Calculated properties

- In-Ga-O in the amorphous phase (In:Ga at. ratio 3:1), In atom (bonded to 5 O; to 6 O without the defect; 2.28 Å from the defect) at an O vacancy (charge +2; the missing O was bonded to 3 In; nearest metals In at 2.3 Å, In at 2.5 Å, In at 2.6 Å, In at 2.6 Å and Ga at 3.5 Å): LAK on r²SCAN geometries (remark: such values missed their lab check, which had only other elements; a learned potential made the glass) ¹¹⁵In NMR quadrupolar coupling parameter C_Q -191 MHz
- In-Zn-O in the amorphous phase (In:Zn at. ratio 1:3), In atom (bonded to 6 O at 2.09 to 2.44 Å), quenched structure 4, no defects: r²SCAN with semicore states (remark: such values missed their lab check, which had only other elements; a learned potential made the glass; the sign means little, as η is near 1) ¹¹⁵In NMR quadrupolar coupling parameter C_Q 211 MHz